{"compound": "tetragonal MoNbN2", "space_group": "P4/mmm, No. 123", "method": "MACE-MPA-0 (machine-learned potential)", "second-order elastic constant C11 [GPa]": 341.5, "second-order elastic constant C12 [GPa]": 399.5, "second-order elastic constant C13 [GPa]": 160.5, "second-order elastic constant C33 [GPa]": 460.3, "second-order elastic constant C44 [GPa]": -30.28}
{"compound": "body-centered cubic Ru", "method": "LDA", "remark": "doubtful: the cell is unstable against strain in DFT", "second-order elastic constant C11 [GPa]": 63.55, "second-order elastic constant C12 [GPa]": 464.6, "second-order elastic constant C44 [GPa]": 204.2}
{"compound": "tetragonal NbRuN2", "space_group": "P4/mmm, No. 123", "method": "PBE", "remark": "doubtful: the cell is unstable against strain in DFT", "second-order elastic constant C11 [GPa]": 428.9, "second-order elastic constant C12 [GPa]": 304.1, "second-order elastic constant C13 [GPa]": 158.8, "second-order elastic constant C33 [GPa]": 667.9, "second-order elastic constant C44 [GPa]": -29.33}
{"compound": "trigonal InCuAg", "space_group": "P3m1, No. 156", "method": "SevenNet-l3i5 (machine-learned potential)", "second-order elastic constant C11 [GPa]": 89.56, "second-order elastic constant C12 [GPa]": 106.4, "second-order elastic constant C13 [GPa]": 78.89, "second-order elastic constant C33 [GPa]": 95.57, "second-order elastic constant C44 [GPa]": -33.15}
{"compound": "cubic PdCd", "space_group": "Pm-3m, No. 221", "method": "SevenNet-l3i5 (machine-learned potential)", "second-order elastic constant C11 [GPa]": 96.78, "second-order elastic constant C12 [GPa]": 111.1, "second-order elastic constant C44 [GPa]": 36.03}
{"compound": "trigonal Cd3SiS", "space_group": "P3m1, No. 156", "method": "MACE-MPA-0 (machine-learned potential)", "remark": "doubtful: it relaxed to a cell whose proportions differ from the given one's by over 8%", "second-order elastic constant C11 [GPa]": 48.35, "second-order elastic constant C12 [GPa]": 37.19, "second-order elastic constant C13 [GPa]": 45.14, "second-order elastic constant C33 [GPa]": 68.74, "second-order elastic constant C44 [GPa]": 1.64}
{"compound": "Cs2AuCl4", "space_group": "I4/mmm", "method": "SevenNet-l3i5 (machine-learned potential)", "second-order elastic constant C11 [GPa]": 23.08, "second-order elastic constant C12 [GPa]": 9.73, "second-order elastic constant C13 [GPa]": 7.19, "second-order elastic constant C33 [GPa]": 25.71, "second-order elastic constant C44 [GPa]": 0.13}
{"compound": "cubic Ni2CoPd", "space_group": "F-43m, No. 216", "method": "PET-OMat-S (machine-learned potential)", "second-order elastic constant C11 [GPa]": 122.6, "second-order elastic constant C12 [GPa]": 201.2, "second-order elastic constant C44 [GPa]": 101.6}
{"compound": "Co2NBr", "space_group": "P-4m2", "system": "on the lattice of Co2NCl", "method": "PET-MAD-S 1.6 (machine-learned potential)", "second-order elastic constant C11 [GPa]": 270.1, "second-order elastic constant C12 [GPa]": 84.92, "second-order elastic constant C13 [GPa]": 161.5, "second-order elastic constant C33 [GPa]": 316.4, "second-order elastic constant C44 [GPa]": -21.21}
{"compound": "MgOsP2", "space_group": "R3m", "method": "SevenNet-l3i5 (machine-learned potential)", "second-order elastic constant C11 [GPa]": 153.3, "second-order elastic constant C12 [GPa]": 138.3, "second-order elastic constant C13 [GPa]": 66.03, "second-order elastic constant C33 [GPa]": 90.71, "second-order elastic constant C44 [GPa]": -6.16}
{"compound": "tetragonal NbFeCa2O6", "space_group": "P4/mmm, No. 123", "method": "MACE-MPA-0 (machine-learned potential)", "second-order elastic constant C11 [GPa]": 319.6, "second-order elastic constant C12 [GPa]": 91.25, "second-order elastic constant C13 [GPa]": 89.13, "second-order elastic constant C33 [GPa]": 262.1, "second-order elastic constant C44 [GPa]": -545.9}
{"compound": "K2SrH2Br2", "space_group": "P4/mmm", "method": "MACE-MPA-0+D3(BJ) (machine-learned potential)", "second-order elastic constant C11 [GPa]": 37.41, "second-order elastic constant C12 [GPa]": 6.60, "second-order elastic constant C13 [GPa]": -2.28, "second-order elastic constant C33 [GPa]": 6.07, "second-order elastic constant C44 [GPa]": -4.33}
{"compound": "tetragonal In2CaSe4", "space_group": "I-4, No. 82", "method": "PET-MAD-S 1.6+D3(BJ) (machine-learned potential)", "second-order elastic constant C11 [GPa]": 68.59, "second-order elastic constant C12 [GPa]": 19.18, "second-order elastic constant C13 [GPa]": 20.78, "second-order elastic constant C33 [GPa]": 17.38, "second-order elastic constant C44 [GPa]": 11.36}
{"compound": "cubic Ti", "space_group": "Im-3m, No. 229", "method": "MACE-MPA-0 (machine-learned potential)", "remark": "doubtful: the cell is unstable against strain in DFT", "second-order elastic constant C11 [GPa]": 71.15, "second-order elastic constant C12 [GPa]": 94.93, "second-order elastic constant C44 [GPa]": 31.87}
{"compound": "Cs2AuBr4", "space_group": "I4/mmm", "method": "SevenNet-l3i5 (machine-learned potential)", "second-order elastic constant C11 [GPa]": 19.86, "second-order elastic constant C12 [GPa]": 7.60, "second-order elastic constant C13 [GPa]": 7.92, "second-order elastic constant C33 [GPa]": 20.30, "second-order elastic constant C44 [GPa]": 0.08}
{"compound": "rhombohedral InBN2", "space_group": "R-3m, No. 166", "method": "PBEsol", "remark": "doubtful: the cell is unstable against strain in DFT", "second-order elastic constant C11 [GPa]": -1400, "second-order elastic constant C12 [GPa]": 1977, "second-order elastic constant C13 [GPa]": 126.7, "second-order elastic constant C33 [GPa]": 503.5, "second-order elastic constant C44 [GPa]": 72.09}
{"compound": "NiTi2", "space_group": "Fm-3m", "method": "MACE-MPA-0 (machine-learned potential)", "second-order elastic constant C11 [GPa]": 140.1, "second-order elastic constant C12 [GPa]": 90.42, "second-order elastic constant C44 [GPa]": -0.16}
{"compound": "rhombohedral CuNb", "space_group": "R-3m, No. 166", "method": "PET-OMat-S (machine-learned potential)", "second-order elastic constant C11 [GPa]": 156.0, "second-order elastic constant C12 [GPa]": 186.4, "second-order elastic constant C13 [GPa]": 94.39, "second-order elastic constant C33 [GPa]": 240.6, "second-order elastic constant C44 [GPa]": 41.79}
{"compound": "trigonal CuIrSbAs", "space_group": "P3m1, No. 156", "method": "PET-OMat-S (machine-learned potential)", "second-order elastic constant C11 [GPa]": 128.2, "second-order elastic constant C12 [GPa]": 86.59, "second-order elastic constant C13 [GPa]": 69.06, "second-order elastic constant C33 [GPa]": 165.1, "second-order elastic constant C44 [GPa]": 1.04}
{"compound": "rhombohedral WTiCV", "space_group": "R3m, No. 160", "method": "PET-MAD-S 1.6 (machine-learned potential)", "second-order elastic constant C11 [GPa]": 389.3, "second-order elastic constant C12 [GPa]": 136.1, "second-order elastic constant C13 [GPa]": 135.3, "second-order elastic constant C33 [GPa]": 336.6, "second-order elastic constant C44 [GPa]": -5.54}
{"compound": "trigonal ScLaO3", "space_group": "P3m1, No. 156", "method": "MACE-MPA-0 (machine-learned potential)", "second-order elastic constant C11 [GPa]": 152.1, "second-order elastic constant C12 [GPa]": 132.8, "second-order elastic constant C13 [GPa]": 62.02, "second-order elastic constant C33 [GPa]": 117.5, "second-order elastic constant C44 [GPa]": 45.19}
{"compound": "tetragonal CuO", "space_group": "P4_2/mnm, No. 136", "method": "LDA", "remark": "doubtful: the cell is unstable against strain in DFT", "second-order elastic constant C11 [GPa]": 212.6, "second-order elastic constant C12 [GPa]": 147.3, "second-order elastic constant C13 [GPa]": 146.9, "second-order elastic constant C33 [GPa]": 197.0, "second-order elastic constant C44 [GPa]": -30.53}
{"compound": "trigonal MoTiBa2S6", "space_group": "P-3m1, No. 164", "method": "MACE-MPA-0 (machine-learned potential)", "second-order elastic constant C11 [GPa]": 73.73, "second-order elastic constant C12 [GPa]": 36.38, "second-order elastic constant C13 [GPa]": 20.18, "second-order elastic constant C33 [GPa]": 96.16, "second-order elastic constant C44 [GPa]": -4.48}
{"compound": "hexagonal GaCdLa", "space_group": "P-6m2, No. 187", "method": "SevenNet-0 (machine-learned potential)", "second-order elastic constant C11 [GPa]": 51.95, "second-order elastic constant C12 [GPa]": 78.08, "second-order elastic constant C13 [GPa]": 40.95, "second-order elastic constant C33 [GPa]": 41.19, "second-order elastic constant C44 [GPa]": 12.81}